Computed values

K2SnS4 [C2/m] was studied in r2SCAN+rVV10 shifted to the HSE06 gap, where its refractive index in the long-wavelength limit equals 2.06, its optical dielectric constant equals 4.24, its refractive index at a wavelength of 589 nm equals 2.16, its birefringence in the long-wavelength limit equals 0.233, its birefringence at a wavelength of 589 nm equals 0.242 and its Vd equals 12. Within HSE06, Fr3KF4 [Cmmm] is found to have a calculated band gap of 6.15 eV.